Formula, Symmetry, Case, Theory, Remark, Result
ZnMo2O7, P21, -, HSE06, -, calculated largest gap near E_F 5.452 eV; calculated occupied-unoccupied gap 5.452 eV
YRuSb2, "P4/nmm, tetragonal", -, r2SCAN, -, average volume per atom 23.1 Å³ per atom
Zr2Ag3, "I4/mmm, tetragonal", "Nb_Zr, 1 in 10", HSE06, -, substitution energy 0.96 eV
La2ZnO2, "I4/mmm, tetragonal", "neutral La_i, 25-atom cell", HSE06, -, DOS within ~0.4 eV of E_F 0.356 states/eV per atom
NiAlGe, "F-43m, cubic", "Co_Ni, 1 in 8", vdW-DF-cx, -, DOS within ~0.4 eV of E_F 0.383 states/eV per atom
Fe5Si3, "Im-3m, cubic", "Mn_Fe (next to 8 Fe), 10% Mn", HISS, -, DOS within ~0.4 eV of E_F 0.154 states/eV per atom; spin polarisation near the Fermi level 98.95 %; M_tot per cell 7 μ_B; largest on-site spin moment 3.481 μ_B
YZrBi(100) slab, "P4/nmm, tetragonal", 6.5 Å film, PBEsol, -, DOS within ~0.2 eV of E_F 1.209 states/eV per atom
In3BiTe4, I4/mmm, "neutral Te vacancy (next to 2 Bi and 4 In), 32-atom cell, from the pure elements", r²SCAN+SOC, doubtful: it includes the strain energy of another functional's geometry, defect formation energy 1.38 eV
Co2FeAl, "Fm-3m, cubic", "In_Co, 1 in 16", PBEsol, -, cell length a 5.687 Å; mean dopant-site bond length (CN = 8) 2.585 Å; volumetric strain based on volume per atom 3.348 %
NaCdAs(110) slab, "F-43m, cubic", 9.2 Å film, r2SCAN, -, EA 3.13 eV
Cs2FeH4, "I4/mmm, tetragonal", -, r2SCAN, -, largest on-site spin moment 2.118 μ_B
Li7TaO6, "R3, rhombohedral", "As_Li (site 1 of 3), 1 in 14", r2SCAN, -, substitution energy 6.19 eV
Sc3Ni8In, "R3m, rhombohedral", "Mg_In, 1 in 4", r2SCAN, -, DOS within ~0.4 eV of E_F 0.794 states/eV per atom
AgInGa2, "P4/mmm, tetragonal", -, HISS, -, DOS within ~0.4 eV of E_F 0.313 states/eV per atom
Ba2ZnAgPb2, "C2/m, monoclinic", -, PBEsol, -, mass density 7.417 g/cm3; mean nearest-neighbour (NN) spacing 3.037 Å; cell length a 21.11 Å; b-axis lattice constant 4.763 Å; length of lattice vector c 8.358 Å; cell angle beta (conventional cell) 113.2 °
tetragonal SrTiO3, -, "Re_Ti, 1 in 8", r²SCAN+D3(BJ)-ATM, -, substitution energy 5.56 eV